First-principles data

formula	symmetry	theory	net spin moment [μB/atom]
Al1 Cd1 Sb1 Te1	No. 25	DFT (r2SCAN)	0.00